{"formula": "trigonal Cd₃SSe₂", "sg": "P3m1, No. 156", "xc": "GGA-PBEsol", "formation energy [eV per atom]": -0.57}
{"formula": "trigonal Al₆PAs₅", "sg": "P3m1, No. 156", "xc": "revPBE+D3", "remark": "doubtful: it includes the strain energy of another functional's geometry", "formation energy [eV per atom]": -0.51}